formula	space group	method	calculated Eg^dir [eV]
Mn2Sr3O8	R-3m, no. 166	DFT-HSE06	3.63
Al2EuAs2O7	R32, no. 155	DFT-HSE06	2.94
MnRb2H6	Fm-3m, no. 225	DFT-r2SCAN	3.73
Co2V2O7 (cobalt pyrovanadate)	P21/c, no. 14	DFT-HSE06	3.44